Computed values

* Nb-doped Σ13 (510)[001] symmetric tilt grain boundary in bcc Mo, area per solute atom of 0.76 nm²: DFT (r2SCAN) (remark: not checked against measurements) solute segregation energy at the fracture surface, lowest-energy site of both surfaces, relative to a substitutional site in bulk Mo (negative means attraction to the surface) -0.09 eV
* vacuum-separated ZrO2 (100) slab containing 6 cation planes and constructed from the antipolar orthorhombic structure (space group Pbca), both surfaces with 2 × (2 F in place of one O) per 27 Å² cell each, indexed to a 10.1 Å × 5.3 Å × 5.1 Å cell: r²SCAN+rVV10 (remark: not checked against measurements) effective coordination number (ECoN) of cation layer 1, counted from the surface (average of the two surfaces) 6.6, effective coordination number (ECoN) of cation layer 2, counted from the surface (average of the two surfaces) 6.5, effective coordination number (ECoN) of cation layer 3, counted from the surface (average of the two surfaces) 6.8
* 2H-tungsten diselenide, (V_W + H_i) complex, 2H, expt. lattice, -1 charge state: DFT (r2SCAN) (remark: the ground state's spin is unsure) Se Bader charge (one atom, 2.3 Å from the defect center) -0.50 e, Se Bader charge (mean of 3 atoms, 2.4 Å from defect centre) -0.50 e, W Bader charge (mean of 2 atoms, 2.5 Å from defect centre) 1.20 e, Se Bader charge (mean of 4 atoms, 3.4 Å from defect centre) -0.51 e, W Bader charge (mean of 2 atoms, 3.4 Å from defect centre) 1.17 e, W Bader charge (mean of 2 atoms, 4.2 Å from defect centre) 1.17 e
* aqueous reaction SiF3-NHSiH3 + HF2⁻ (Si–N scission, SiN_x cluster model), associative pathway, 3 additional explicit waters, etchant concentration 1 mol/L: LC-ωPBE-D3(BJ)/SMD//B3LYP-D4 (remark: this method missed its lab check) Gibbs free energy of association of the separated reactants into the reactant complex at 25 °C 24.8 kJ mol⁻¹, relative free energy ΔG of the adduct IM1 at 25 °C (separated reactants taken as zero) -17.2 kJ mol⁻¹, G_rel of intermediate 2 (adduct, 25 °C, reference: reactants at infinite separation) -5.4 kJ mol⁻¹, free energy of the Si–O bond-forming transition state TS3 relative to the isolated reactants at 25 °C 1.3 kJ mol⁻¹, G(INT3, adduct) − G(separated reactants) at 25 °C -52.2 kJ mol⁻¹, free energy of the fourth transition state (Si–N bond breaking with hydrogen transfer) with respect to the isolated reactants at 25 °C -23.0 kJ mol⁻¹
* wurtzite AlN with 16.7% Sc on the cation sublattice, fully relaxed, single Al40Sc8N48 SQS, single domain: r²SCAN+rVV10 piezoelectric stress coefficient e33 1.99 C m⁻², piezoelectric stress coefficient e31 -0.69 C m⁻², piezoelectric stress coefficient e15 -0.29 C m⁻², effective piezoelectric stress coefficient e31,f of a clamped film -1.57 C m⁻²
* surface reaction CH2C(O)CH2O_ads → CH2C(O)CHO_ads + H_ads on single-crystal Cu(111): harmonic transition-state theory on r²SCAN+rVV10//rev-vdW-DF2 (remark: the same calculation in rev-vdW-DF2 missed its lab check on barriers) log10 of the forward rate coefficient in s⁻¹ at 200 °C 3.7, log10 of the forward rate coefficient in s⁻¹ at 300 °C 5.4, log10 of the forward rate coefficient in s⁻¹ at 400 °C 6.6, log10 of the reverse rate coefficient in s⁻¹ per surface site at 300 °C, for unit coverages of the reacting species 7.9
* GaMe3 adsorbed on AlN(0001), with NH2 on three in four of the top Al atoms and NH3 on the rest, associative (non-dissociative) adsorption at 1.00 nm⁻²: r²SCAN+rVV10 (remark: not checked against measurements; the slab has an unscreened polarization field) energy of adsorption, negative when adsorption is favorable -0.83 eV
* single P dopant replacing a host atom 3.7 Å under the Rh(100) surface: rev-vdW-DF2 P height above the topmost atoms of the clean surface -3.69 Å, off-centre displacement of the phosphorus atom 0.05 Å, r(P–nearest Rh) 2.62 Å, net Bader charge of P -0.04 e, Δr_max (host atoms) 0.04 Å